With HISS, we obtain for the H interstitial near the interface between HfO₂/SiO₂ and Si₀.₇₅Ge₀.₂₅(001) strained to Si (1.4 Å into the amorphous SiO2 from interface 1, the upper (001) face of Si0.75Ge0.25 against SiO2, bonded to 2 Si at charge +1, bonded to 1 Si at charge -1, Fermi level at the VBM of Si0.75Ge0.25, against H2 molecules) (remark: one site in one model; its rebonding leaves an atom further out short of a bond; not checked against measurements) an E^f (q = 0) of 1.07 eV and an E^f (q = -1) of 2.00 eV.